Simulation summary

## Ag2CuAsS4 in I-4, Hg substituting for Ag (site 1 of 2), 1 in 8
r2SCAN results
cell parameter a: 5.715 Å
c: 10.42 Å
average distance from the impurity site to the 4 nearest atoms: 2.576 Å
volumetric strain based on volume per atom: 1.383 %